## RhOF (#14), (111) facet
r2SCAN meta-GGA results
surface energy per unit area: 1.14 J/m2

## Ba3Mo4Rh2P6 (#139), (001) facet, another cut
DFT (PBE) results
surface energy per unit area: 0.78 J/m2

## SrTh4Co3Ni (#59), (001) facet, no spin
r²SCAN+rVV10 results
surface energy per unit area: 0.45 J/m2

## PbMgI4 (P-3m1), (10-10) surface
r²SCAN+rVV10 results
surface energy per unit area: 0.23 J/m2

## CuNF (#164), (0001) facet
r²SCAN+D4 results
surface energy per unit area: 0.14 J/m2

## Yb3SiO (#62), (210) facet
r²SCAN+rVV10 results
surface energy per unit area: 1.40 J/m2

## BaAgAs (#129), (001) facet
r2SCAN meta-GGA results
surface energy per unit area: 0.30 J/m2

## CsInZr2O6 (#162), (0001) facet
r²SCAN+rVV10 results
surface energy per unit area: 0.30 J/m2